{"formula": "La2OS2", "sg": "No. 72", "xc": "DFT-LDA", "remark": "without LO-TO splitting", "highest-frequency Γ mode without LO–TO splitting [cm⁻¹]": 492}
{"formula": "potassium nitrite (KNO2)", "sg": "No. 44", "xc": "vdW-DF3-opt2", "calculated E_gap [eV]": 2.4}
{"formula": "PdInSn", "sg": "No. 186", "xc": "AM05", "heat of formation [eV atom⁻¹]": -0.3}
{"formula": "Mg2Zn3Se4Te", "sg": "No. 44", "case": "at 8 GPa", "xc": "r2SCAN meta-GGA", "static dielectric constant κ": 8}
{"formula": "Ca6Mg2O", "sg": "No. 225", "xc": "SOGGA", "cell volume per atom [Å3/atom]": 29}
{"formula": "YAu5", "sg": "No. 123", "xc": "DFT (PBEsol)", "heat of formation [eV atom⁻¹]": -0.4}
{"formula": "Th3P4-type hafnium(IV) nitride", "xc": "DFT (PBEsol)", "remark": "without LO-TO splitting", "highest-frequency Γ mode without LO–TO splitting [cm⁻¹]": 679}
{"formula": "Sr5Bi2O2", "sg": "P4/mmm", "xc": "optB86b-vdW", "directional harmonic mean hole mass ⟨1/m_h*⟩⁻¹ [m₀]": 0.173}